First-principles data

1. RbCrCl3 (P21/c): r2SCAN+rVV10 calculated energy gap 1.54 eV
2. Ge3LaMn (I4mm, #107): r²SCAN (remark: the magnetic order is undecided) magnetization M 0.00 μ_B/atom